Calculated properties

compound  space group  case  theory  remark  result
ordered MoOI₀.₅Cl₃.₅  P1, triclinic  pressure: 0.5 GPa  rev-vdW-DF2  doubtful  hole effective mass mh* harmonically averaged over directions 2.009 m_0
Ni2Co2PtAl5  C2/m  -  PET-OMat-S (machine-learned potential)  -  polycrystalline shear modulus in the Voigt-Reuss-Hill approximation 60.78 GPa; VRH Young's modulus 162.2 GPa; isotropic Poisson ratio (VRH) 0.335; speed of sound (longitudinal, polycrystalline) 5.702 km/s; transverse sound velocity vt of the polycrystalline aggregate 2.843 km/s; θD^el 409.4 K